At the PBEsol + SOC + Landauer transport level, H at the Σ5 (310)[001] symmetric tilt grain boundary of Ir (fcc) (interstitial impurity, 4.28 impurity atoms per nm²) (remark: the same calculation in r2SCAN missed its lab check on pure metals' clean boundaries; may not be converged) shows an excess specific resistance relative to the clean boundary of -0.006 fΩ m², a RA product of 0.820 fΩ m², an electron reflection coefficient R (mean) of 61.5 % and an area-normalized Landauer conductance of 0.7504 ×10¹⁵ S/m². At the r2SCAN + Landauer transport level, phosphorus on the Ru sublattice at the Σ3 (111)[1-10] symmetric tilt grain boundary in RuAl with the CsCl structure (boundary loaded with 1.62 solute atoms per nm²) (remark: this method missed its lab check on pure metals' clean boundaries; may not be converged) shows an excess specific resistance relative to the clean boundary of 0.41 fΩ m², a RA product of 1.92 fΩ m², an electron reflection coefficient R (mean) of 72.7 % and an area-normalized Landauer conductance of 0.3792 ×10¹⁵ S/m².